Ba4Pt2CuZn (P-6m2, #187) by r2SCAN+rVV10 -> electrons per atom (filled shells, Ba 5p) 6.0, band centre from the Fermi level (filled shells, Ba 5p) -14.16 eV, electrons per atom (filled shells, Pt 5d) 9.5, band centre from the Fermi level (filled shells, Pt 5d) -3.04 eV, electrons per atom (filled shells, Cu 3d) 9.8, band centre from the Fermi level (filled shells, Cu 3d) -2.77 eV